DFT results

## W(110)/wz-AlN(0001)/W(110) heterostructure under short-circuit conditions, 8 cation planes thick, bcc W strained to fit the film, abrupt single-domain model, polarized from bottom to top, with one N vacancy in the layer of cation plane 3 from the bottom, one per 42 Å², neutral cell
RPBE on r²SCAN+rVV10 geometries results
remark: not checked against measurements
vacancy formation energy (relative to N2 at 0 K, uncorrected): 4.74 eV

## polar orthorhombic Hf0.5Zr0.5O2(111) thin film (space group Pca2_1) with rhodium (111) top and bottom electrodes shorted together, 6 cation planes thick, ordered alloy, fcc Rh strained to fit the film, abrupt single-domain model, polarization counted from cubic fluorite, polarized from bottom to top, with one O vacancy just above cation plane 1 from the bottom (by its place in the cubic fluorite), on a site that is threefold in the bulk, one per 45 Å², neutral cell
PBEsol with a finer k-mesh on r²SCAN+rVV10 geometries results
remark: not checked against measurements; the vacancy moved to another sort of site, and these values are for that one
vacancy formation energy (relative to O2 at 0 K, uncorrected): 2.80 eV

## Mo(110)/wz-Al0.67Sc0.33N(0001)/Mo(110) heterostructure under short-circuit conditions, 8 cation planes thick, ordered alloy with zigzag chains of the rarer cation, bcc Mo strained to fit the film, abrupt single-domain model, polarized from bottom to top, with one N vacancy in the layer of cation plane 2 from the bottom, one per 83 Å², neutral cell
LDA on r²SCAN+rVV10 geometries results
remark: not checked against measurements
vacancy formation energy (relative to N2 at 0 K, uncorrected): 4.41 eV

## Ru/o-HfO2/Ru stack in short circuit ((111)-oriented Pca2_1 film, (0001)-oriented metal), 6 cation planes thick, hcp Ru strained to fit the film, abrupt single-domain model, polarization counted from cubic fluorite, polarized from bottom to top, with one O vacancy just under cation plane 2 from the bottom (by its place in the cubic fluorite), on a site that is threefold in the bulk, one per 45 Å², neutral cell
LDA on r²SCAN+rVV10 geometries results
remark: not checked against measurements; includes a local reversal of the film's polarization; the defect may be spread over several sites; includes a slide or shear of the stack
vacancy formation energy (relative to O2 at 0 K, uncorrected): 5.30 eV

## short-circuited TiN(111)/Hf0.5Zr0.5O2(001)/TiN(111) capacitor with a polar Pca2_1 film and Ti-terminated electrodes, 8 cation planes thick, ordered alloy, rock-salt TiN strained to fit the film, abrupt single-domain model, polarization counted from cubic fluorite, polarized from bottom to top, with one O vacancy between cation planes 2 and 3 from the bottom, on a site that is fourfold in the bulk, one per 79 Å², neutral cell
r²SCAN+rVV10 results
remark: not checked against measurements; the film became distorted at an interface
vacancy formation energy (relative to O2 at 0 K, uncorrected): 6.56 eV
number of electrons that the defect gives the bottom electrode's own atoms (Bader): 0.01
number of electrons that the defect gives the top electrode's own atoms (Bader): -0.01

## a shorted capacitor of wurtzite Al0.67Sc0.33N (0001) between Al(111) electrodes, 8 cation planes thick, ordered alloy with zigzag chains of the rarer cation, fcc Al strained to fit the film, abrupt single-domain model, polarized from bottom to top, with one N vacancy in the outermost layer at the bottom interface, one per 55 Å², neutral cell
PBEsol with a finer k-mesh on r²SCAN+rVV10 geometries results
remark: not checked against measurements; an electrode reconstructed
vacancy formation energy (relative to N2 at 0 K, uncorrected): 3.21 eV

## Pt(111)/wz-Al0.67Sc0.33N(0001)/Pt(111) heterostructure under short-circuit conditions, 8 cation planes thick, ordered alloy with zigzag chains of the rarer cation, fcc Pt strained to fit the film, abrupt single-domain model, polarized from bottom to top, with one N vacancy in the layer of cation plane 7 from the bottom, one per 55 Å², neutral cell
RPBE on r²SCAN+rVV10 geometries results
remark: not checked against measurements
vacancy formation energy (relative to N2 at 0 K, uncorrected): 2.86 eV

## Ru/o-ZrO2/Ru stack in short circuit ((111)-oriented Pca2_1 film, (0001)-oriented metal), 6 cation planes thick, hcp Ru strained to fit the film, abrupt single-domain model, polarization counted from cubic fluorite, polarized from bottom to top, with one O vacancy just under cation plane 6 from the bottom (by its place in the cubic fluorite), on a site that is threefold in the bulk, one per 46 Å², neutral cell
RPBE on r²SCAN+rVV10 geometries results
remark: not checked against measurements
vacancy formation energy (relative to O2 at 0 K, uncorrected): 4.12 eV

## polar orthorhombic Hf0.5Zr0.5O2(111) thin film (space group Pca2_1) with platinum (111) top and bottom electrodes shorted together, 6 cation planes thick, ordered alloy, fcc Pt strained to fit the film, abrupt single-domain model, polarization counted from cubic fluorite, polarized from bottom to top, with one O vacancy just under cation plane 6 from the bottom (by its place in the cubic fluorite), on a site that is threefold in the bulk, one per 45 Å², neutral cell
LDA on r²SCAN+rVV10 geometries results
remark: not checked against measurements; an electrode reconstructed; the vacancy moved to another sort of site, and these values are for that one
vacancy formation energy (relative to O2 at 0 K, uncorrected): 3.02 eV

## a shorted capacitor of wurtzite AlN (0001) between IrAl(110) electrodes, 8 cation planes thick, CsCl-type IrAl strained to fit the film, abrupt single-domain model, polarized from bottom to top, with one N vacancy in the outermost layer at the top interface, one per 83 Å², neutral cell
PBEsol with a finer k-mesh on r²SCAN+rVV10 geometries results
remark: not checked against measurements; the electrode is strained by up to 5.8%
vacancy formation energy (relative to N2 at 0 K, uncorrected): 2.95 eV